Calculated properties

We ran r²SCAN+U+rVV10 on ordered Hf$_{0.5}$Ti$_{0.5}$Cl$_{3}$ (No. 163) and found that its electron effective mass m* is 5.80 m0.

We ran r²SCAN on VCa$_{3}$N$_{3}$ (No. 63) and found that its electron effective mass m* is 1.10 m0.

We ran r²SCAN+rVV10 on PrKSiS$_{4}$ (No. 4) and found that its electron effective mass m* is 1.30 m0.

We ran r²SCAN on WCaO$_{4}$ (No. 13) and found that its electron effective mass m* is 4.10 m0.